W3MoTe2Se6 (space group P-6m2)
functional: r2SCAN with spin–orbit coupling
remark: The undoped crystal's own electrons and holes change the coefficient by 10 μV/K or more up to 10¹⁸ per cm³ at 600 K and up to 10¹⁹ at 900 K, and the second set's often at heavier doping and lower temperature too. Those values, of which some even have their sign reversed, hang on the gap, and on giving electrons and holes the same relaxation time. r2SCAN usually makes a gap too narrow. HSE06 gives these bands a gap of 1.08 eV
equilibrium electron-hole pair density of the undoped crystal at 600 K: 9.7e+16 cm^-3
equilibrium electron-hole pair density of the undoped crystal at 900 K: 2.5e+18 cm^-3

SnHgAg2Se3S (space group Cm, No. 8)
functional: r2SCAN with spin–orbit coupling
remark: The undoped crystal's own electrons and holes change the coefficient by 10 μV/K or more up to 10¹⁸ per cm³ at 300 K, up to 10¹⁹ at 600 K and up to 10²⁰ at 900 K, and the second set's often at heavier doping and lower temperature too. Those values, of which some even have their sign reversed, hang on the gap, and on giving electrons and holes the same relaxation time. r2SCAN usually makes a gap too narrow. HSE06 gives these bands a gap of 0.57 eV
equilibrium electron-hole pair density of the undoped crystal at 300 K: 3e+17 cm^-3
equilibrium electron-hole pair density of the undoped crystal at 600 K: 3.3e+18 cm^-3
equilibrium electron-hole pair density of the undoped crystal at 900 K: 1.1e+19 cm^-3

Cd2GeP4 (space group Pnma)
functional: r2SCAN with spin–orbit coupling
remark: The undoped crystal's own electrons and holes change the coefficient by 10 μV/K or more up to 10¹⁸ per cm³ at 900 K, and the second set's often at heavier doping and lower temperature too. Those values hang on the gap, and on giving electrons and holes the same relaxation time. r2SCAN usually makes a gap too narrow. HSE06 gives these bands a gap of 1.26 eV
equilibrium electron-hole pair density of the undoped crystal at 600 K: 1.6e+16 cm^-3
equilibrium electron-hole pair density of the undoped crystal at 900 K: 5.6e+17 cm^-3

Au2CaGeSe4 (space group I222, No. 23)
functional: r2SCAN with spin–orbit coupling
remark: The undoped crystal's own electrons and holes change the coefficient by 10 μV/K or more up to 10¹⁸ per cm³ at 900 K, and the second set's often at heavier doping and lower temperature too. Those values hang on the gap, and on giving electrons and holes the same relaxation time. r2SCAN usually makes a gap too narrow. HSE06 gives these bands a gap of 1.52 eV
equilibrium electron-hole pair density of the undoped crystal at 600 K: 9.8e+14 cm^-3
equilibrium electron-hole pair density of the undoped crystal at 900 K: 7.1e+16 cm^-3

Ag2GeTe2S (space group Cmc21)
functional: r2SCAN with spin–orbit coupling
remark: The undoped crystal's own electrons and holes change the coefficient by 10 μV/K or more up to 10¹⁸ per cm³ at 300 K, up to 10¹⁹ at 600 K and up to 10²⁰ at 900 K, and the second set's often at heavier doping and lower temperature too. Those values, of which some even have their sign reversed, hang on the gap, and on giving electrons and holes the same relaxation time. r2SCAN usually makes a gap too narrow. HSE06 gives these bands a gap of 0.62 eV
equilibrium electron-hole pair density of the undoped crystal at 300 K: 1.2e+17 cm^-3
equilibrium electron-hole pair density of the undoped crystal at 600 K: 3.5e+18 cm^-3
equilibrium electron-hole pair density of the undoped crystal at 900 K: 2.2e+19 cm^-3

In2MoO6 (space group P42/mnm)
functional: r2SCAN with spin–orbit coupling
remark: The undoped crystal's own electrons and holes change the coefficient by 10 μV/K or more up to 10¹⁸ per cm³ at 900 K, and the second set's often at heavier doping and lower temperature too. Those values hang on the gap, and on giving electrons and holes the same relaxation time. r2SCAN usually makes a gap too narrow. HSE06 gives these bands a gap of 2.32 eV
equilibrium electron-hole pair density of the undoped crystal at 900 K: 4.3e+16 cm^-3

Ag4K2S3 (space group C2/m, No. 12)
functional: HSE06 with spin–orbit coupling
equilibrium electron-hole pair density of the undoped crystal at 600 K: 7e+15 cm^-3
equilibrium electron-hole pair density of the undoped crystal at 900 K: 2.4e+17 cm^-3

Dy3InC (space group Pm-3m)
functional: r2SCAN with spin–orbit coupling
remark: The undoped crystal's own electrons and holes change the coefficient by 10 μV/K or more up to 10²⁰ per cm³ at 300 K, up to 10²⁰ at 600 K and up to 10²¹ at 900 K, and the second set's often at heavier doping and lower temperature too. Those values, of which some even have their sign reversed, hang on the overlap, and on giving electrons and holes the same relaxation time. r2SCAN can close a real gap. In the DFT code and without spin-orbit coupling, HSE06 gives these bands no gap
equilibrium electron-hole pair density of the undoped crystal at 300 K: 7e+19 cm^-3
equilibrium electron-hole pair density of the undoped crystal at 600 K: 1.4e+20 cm^-3
equilibrium electron-hole pair density of the undoped crystal at 900 K: 2.6e+20 cm^-3

Al2SrSi2 (space group P-3m1, No. 164)
functional: r2SCAN with spin–orbit coupling
remark: The undoped crystal's own electrons and holes change the coefficient by 10 μV/K or more up to 10²⁰ per cm³ at 300 K, up to 10²⁰ at 600 K and up to 10²¹ at 900 K, and the second set's often at heavier doping and lower temperature too. Those values, of which some even have their sign reversed, hang on the overlap, and on giving electrons and holes the same relaxation time. r2SCAN can close a real gap. HSE06 gives these bands no gap
equilibrium electron-hole pair density of the undoped crystal at 300 K: 1.5e+20 cm^-3
equilibrium electron-hole pair density of the undoped crystal at 600 K: 1.8e+20 cm^-3
equilibrium electron-hole pair density of the undoped crystal at 900 K: 2.4e+20 cm^-3

BiSiSe3 (space group R-3, No. 148)
functional: r2SCAN with spin–orbit coupling
remark: The undoped crystal's own electrons and holes change the coefficient by 10 μV/K or more up to 10¹⁸ per cm³ at 600 K and up to 10¹⁹ at 900 K, and the second set's often at heavier doping and lower temperature too. Those values hang on the gap, and on giving electrons and holes the same relaxation time. r2SCAN usually makes a gap too narrow. HSE06 gives these bands a gap of 0.72 eV
equilibrium electron-hole pair density of the undoped crystal at 300 K: 1.7e+14 cm^-3
equilibrium electron-hole pair density of the undoped crystal at 600 K: 1.1e+17 cm^-3
equilibrium electron-hole pair density of the undoped crystal at 900 K: 1.5e+18 cm^-3

Hg3O2Cl2 (space group P21/c, No. 14)
functional: r2SCAN with spin–orbit coupling
remark: The undoped crystal's own electrons and holes change the coefficient by 10 μV/K or more up to 10¹⁹ per cm³ at 600 K and up to 10²⁰ at 900 K, and the second set's often at heavier doping and lower temperature too. Those values, of which some even have their sign reversed, hang on the gap, and on giving electrons and holes the same relaxation time. r2SCAN usually makes a gap too narrow. HSE06 gives these bands a gap of 1.29 eV
equilibrium electron-hole pair density of the undoped crystal at 300 K: 1.1e+15 cm^-3
equilibrium electron-hole pair density of the undoped crystal at 600 K: 5.5e+17 cm^-3
equilibrium electron-hole pair density of the undoped crystal at 900 K: 5.5e+18 cm^-3

La2H5 (space group I41/amd)
functional: HSE06 with spin–orbit coupling
equilibrium electron-hole pair density of the undoped crystal at 300 K: 9.4e+20 cm^-3
equilibrium electron-hole pair density of the undoped crystal at 600 K: 9.9e+20 cm^-3
equilibrium electron-hole pair density of the undoped crystal at 900 K: 1.1e+21 cm^-3

ordered Mg0.5Cd0.5GeAs2 (space group I-4, No. 82)
functional: r2SCAN with spin–orbit coupling
remark: The undoped crystal's own electrons and holes change the coefficient by 10 μV/K or more up to 10¹⁸ per cm³ at 900 K, and the second set's often at heavier doping and lower temperature too. Those values hang on the gap, and on giving electrons and holes the same relaxation time. r2SCAN usually makes a gap too narrow. HSE06 gives these bands a gap of 1.10 eV
equilibrium electron-hole pair density of the undoped crystal at 600 K: 5.4e+15 cm^-3
equilibrium electron-hole pair density of the undoped crystal at 900 K: 1.5e+17 cm^-3

Ag2CaTe2 (space group P-3m1, No. 164)
functional: HSE06 with spin–orbit coupling
equilibrium electron-hole pair density of the undoped crystal at 900 K: 9.9e+14 cm^-3

PbAgPr (space group P63mc, No. 186)
functional: r2SCAN with spin–orbit coupling
remark: The undoped crystal's own electrons and holes change the coefficient by 10 μV/K or more up to 10²⁰ per cm³ at 300 K, up to 10²⁰ at 600 K and up to 10²⁰ at 900 K, and the second set's often at heavier doping and lower temperature too. Those values, of which some even have their sign reversed, hang on the overlap, and on giving electrons and holes the same relaxation time. r2SCAN can close a real gap. In the DFT code and without spin-orbit coupling, HSE06 gives these bands no gap
equilibrium electron-hole pair density of the undoped crystal at 300 K: 2.3e+20 cm^-3
equilibrium electron-hole pair density of the undoped crystal at 600 K: 2.7e+20 cm^-3
equilibrium electron-hole pair density of the undoped crystal at 900 K: 3.4e+20 cm^-3

CdDy2Ge2 (space group P4/mbm, No. 127)
functional: DFT-HSE06
equilibrium electron-hole pair density of the undoped crystal at 300 K: 1.3e+21 cm^-3
equilibrium electron-hole pair density of the undoped crystal at 600 K: 1.3e+21 cm^-3
equilibrium electron-hole pair density of the undoped crystal at 900 K: 1.4e+21 cm^-3

Ir2BaB2 (space group I4/mmm, No. 139)
functional: r2SCAN with spin–orbit coupling
remark: The undoped crystal's own electrons and holes change the coefficient by 10 μV/K or more up to 10²¹ per cm³ at 300 K, up to 10²¹ at 600 K and up to 10²¹ at 900 K, and the second set's often at heavier doping and lower temperature too. Those values hang on the overlap, and on giving electrons and holes the same relaxation time. r2SCAN can close a real gap. HSE06 gives these bands no gap
equilibrium electron-hole pair density of the undoped crystal at 300 K: 1.2e+21 cm^-3
equilibrium electron-hole pair density of the undoped crystal at 600 K: 1.3e+21 cm^-3
equilibrium electron-hole pair density of the undoped crystal at 900 K: 1.4e+21 cm^-3

1T-platinum disulphide (space group P-3m1, No. 164)
functional: r2SCAN with spin–orbit coupling
remark: The undoped crystal's own electrons and holes change the coefficient by 10 μV/K or more up to 10¹⁸ per cm³ at 600 K and up to 10¹⁹ at 900 K, and the second set's often at heavier doping and lower temperature too. Those values, of which some even have their sign reversed, hang on the gap, and on giving electrons and holes the same relaxation time. r2SCAN usually makes a gap too narrow. HSE06 gives these bands a gap of 1.29 eV
equilibrium electron-hole pair density of the undoped crystal at 600 K: 7.4e+16 cm^-3
equilibrium electron-hole pair density of the undoped crystal at 900 K: 2.4e+18 cm^-3

ScSbSe3 (space group R3m, No. 160)
functional: r2SCAN with spin–orbit coupling
remark: The undoped crystal's own electrons and holes change the coefficient by 10 μV/K or more up to 10¹⁸ per cm³ at 900 K, and the second set's often at heavier doping and lower temperature too. Those values hang on the gap, and on giving electrons and holes the same relaxation time. r2SCAN usually makes a gap too narrow. HSE06 gives these bands a gap of 0.98 eV
equilibrium electron-hole pair density of the undoped crystal at 600 K: 1.6e+16 cm^-3
equilibrium electron-hole pair density of the undoped crystal at 900 K: 4.9e+17 cm^-3

half-Heusler ScPdSb (space group F-43m)
functional: HSE06 with spin–orbit coupling
equilibrium electron-hole pair density of the undoped crystal at 300 K: 1.4e+16 cm^-3
equilibrium electron-hole pair density of the undoped crystal at 600 K: 1.9e+18 cm^-3
equilibrium electron-hole pair density of the undoped crystal at 900 K: 1.2e+19 cm^-3

ordered Sc2Se2.5S0.5 (space group C2/m, No. 12)
functional: r2SCAN with spin–orbit coupling
remark: The undoped crystal's own electrons and holes change the coefficient by 10 μV/K or more up to 10²⁰ per cm³ at 300 K, up to 10²⁰ at 600 K and up to 10²¹ at 900 K, and the second set's often at heavier doping and lower temperature too. Those values, of which some even have their sign reversed, hang on the overlap, and on giving electrons and holes the same relaxation time. r2SCAN can close a real gap. HSE06 gives these bands a gap of 0.40 eV
equilibrium electron-hole pair density of the undoped crystal at 300 K: 4.1e+19 cm^-3
equilibrium electron-hole pair density of the undoped crystal at 600 K: 7.9e+19 cm^-3
equilibrium electron-hole pair density of the undoped crystal at 900 K: 1.3e+20 cm^-3

InSbSe2 (space group R-3m, No. 166)
functional: r2SCAN with spin–orbit coupling
remark: The undoped crystal's own electrons and holes change the coefficient by 10 μV/K or more up to 10²⁰ per cm³ at 300 K, up to 10²⁰ at 600 K and up to 10²⁰ at 900 K, and the second set's often at heavier doping and lower temperature too. Those values hang on the overlap, and on giving electrons and holes the same relaxation time. r2SCAN can close a real gap. HSE06 gives these bands no gap
equilibrium electron-hole pair density of the undoped crystal at 300 K: 3.3e+19 cm^-3
equilibrium electron-hole pair density of the undoped crystal at 600 K: 6.4e+19 cm^-3
equilibrium electron-hole pair density of the undoped crystal at 900 K: 1.2e+20 cm^-3

GeP2Se6 (space group R3, No. 146)
functional: r2SCAN with spin–orbit coupling
remark: The undoped crystal's own electrons and holes change the coefficient by 10 μV/K or more up to 10¹⁸ per cm³ at 600 K and up to 10²⁰ at 900 K, and the second set's often at heavier doping and lower temperature too. Those values, of which some even have their sign reversed, hang on the gap, and on giving electrons and holes the same relaxation time. r2SCAN usually makes a gap too narrow. HSE06 gives these bands a gap of 1.01 eV
equilibrium electron-hole pair density of the undoped crystal at 600 K: 3.2e+17 cm^-3
equilibrium electron-hole pair density of the undoped crystal at 900 K: 5.6e+18 cm^-3

BiCa4SbS (space group I4mm, No. 107)
functional: HSE06 with spin–orbit coupling
equilibrium electron-hole pair density of the undoped crystal at 600 K: 8.4e+14 cm^-3
equilibrium electron-hole pair density of the undoped crystal at 900 K: 5.5e+16 cm^-3